P substituting for Al at the coincidence interface of NiAl(110) with Ta-terminated WC-type TaN(0001), Γ = 1/1.51 atoms/nm², 13:20 interface supercell, twisted by 16.1°, TaN lattice strained 1.5% and -0.6% by PBEsol (remark: the same calculation in r2SCAN missed its lab check; an idealized interface, with no sites tried inside the TaN; the conductor would break within itself first) => solute-induced change in the work of separation per solute atom in the Rice-Wang model, solute on the NiAl side after fracture (negative = embrittling) 0.59 eV
the gas-phase reaction SiMe3(NC4H8) + H2O → SiMe2(NC4H8)(OH) + CH4, NC4H8: pyrrolidino by transition-state theory on PBE0-D3(BJ) (remark: not checked against measurements; the barrier from the reactants' complex may be much higher) => common logarithm of the pseudo-unimolecular rate constant in s⁻¹ at 200 °C with the co-reactant at 100 Pa -17.9, common logarithm of the pseudo-unimolecular rate constant in s⁻¹ at 300 °C with the co-reactant at 100 Pa -14.4, common logarithm of the pseudo-unimolecular rate constant in s⁻¹ at 400 °C with the co-reactant at 100 Pa -12.0
amorphous In-Ga-Zn-O (In:Ga:Zn = 5:1:3), In atom (bonded to 6 O; 3.02 Å from the defect) at interstitial H (charge +1; as a hydroxyl; nearest metals In at 2.5 Å, In at 2.6 Å, In at 2.7 Å, In at 2.7 Å and In at 3.0 Å) by HSE06 on r²SCAN geometries (remark: such values missed their lab check, which had only other elements; a learned potential made the glass) => ¹¹⁵In NQCC (C_Q) 126 MHz
amorphous In-Zn oxide (In:Zn = 1:2), O atom (neighbours In at 2.06 Å (which has 3 O), In at 2.19 Å (6 O), In at 2.20 Å (6 O); 1.71 Å from the defect) at an O vacancy holding two H (charge 0; as two H on metals; the missing O was bonded to 4 In; nearest metals In at 2.3 Å, In at 2.6 Å, In at 2.6 Å, In at 2.8 Å and Zn at 3.0 Å) by r²SCAN ΔSCF (remark: not checked against measurements; a learned potential made the glass) => oxygen 1s core-level binding energy minus its mean value in the film without defects -0.50 eV